Crystal  Space group  Method  Result
rock-salt RaS  -  r²SCAN+rVV10  S 3p orbital occupancy per atom 5.5; sulfur 3p band centre (filled states only, valence band top at zero) -0.62 eV
rhombohedral PtY8P3Se4  R-3m, No. 166  r2SCAN  Y 4d orbital occupancy per atom 2.0; Pt 5d orbital occupancy per atom 9.0; barycentre of the filled part of the Pt 5d band referenced to the Fermi energy -3.73 eV; P 3p orbital occupancy per atom 4.0; barycentre of the filled part of the P 3p band referenced to the Fermi energy -3.21 eV; Se 4p orbital occupancy per atom 4.7
hexagonal RuZr6Si2  P-62m, No. 189  r2SCAN  Zr 4d orbital occupancy per atom 3.1; barycentre of the filled part of the Zr 4d band referenced to the Fermi energy -1.74 eV; Ru 4d orbital occupancy per atom 7.3; barycentre of the filled part of the Ru 4d band referenced to the Fermi energy -2.78 eV; Si 3p orbital occupancy per atom 3.1; barycentre of the filled part of the Si 3p band referenced to the Fermi energy -2.62 eV
orthorhombic AlRu2Sc2  Immm, No. 71  r2SCAN  Sc 3d orbital occupancy per atom 1.7; barycentre of the filled part of the Sc 3d band referenced to the Fermi energy -2.04 eV; Ru 4d orbital occupancy per atom 7.6; barycentre of the filled part of the Ru 4d band referenced to the Fermi energy -2.15 eV; Al 3p orbital occupancy per atom 2.2; barycentre of the filled part of the Al 3p band referenced to the Fermi energy -2.95 eV
trigonal ordered Rb1.5K0.5CdH4  P-3m1, No. 164  r2SCAN  H 1s orbital occupancy per atom 1.6; hydrogen 1s band centre (filled states only, valence band top at zero) -1.12 eV
hexagonal Al9Ni2Ba  P6/mmm, No. 191  r2SCAN  Ba 5p orbital occupancy per atom 5.9; barycentre of the filled part of the Ba 5p band referenced to the Fermi energy -14.18 eV; Ni 3d orbital occupancy per atom 8.9; barycentre of the filled part of the Ni 3d band referenced to the Fermi energy -3.41 eV; Al 3p orbital occupancy per atom 2.3; barycentre of the filled part of the Al 3p band referenced to the Fermi energy -4.14 eV
tetragonal W6VTa  P4/mmm, No. 123  r2SCAN  Ta 5d orbital occupancy per atom 4.0; barycentre of the filled part of the Ta 5d band referenced to the Fermi energy -2.59 eV; V 3d orbital occupancy per atom 3.9; barycentre of the filled part of the V 3d band referenced to the Fermi energy -1.72 eV; W 5d orbital occupancy per atom 5.0; barycentre of the filled part of the W 5d band referenced to the Fermi energy -2.65 eV
tetragonal TlPd5Se  P4/mmm, No. 123  r2SCAN  Pd 4d orbital occupancy per atom 9.3; barycentre of the filled part of the Pd 4d band referenced to the Fermi energy -2.92 eV; Tl 6s orbital occupancy per atom 1.3; barycentre of the filled part of the Tl 6s band referenced to the Fermi energy -7.37 eV; Tl 6p orbital occupancy per atom 1.9; barycentre of the filled part of the Tl 6p band referenced to the Fermi energy -3.79 eV